* L12-ordered Au3Cu: r2SCAN+D3(BJ) (remark: doubtful) density of states within about 0.2 eV of the Fermi level 0.319 states/eV per atom
* Al2Mo5 [R-3m, rhombohedral], fixed Fe5Al2 cell: GGA-PBEsol density of states within about 0.2 eV of the Fermi level 0.490 states/eV per atom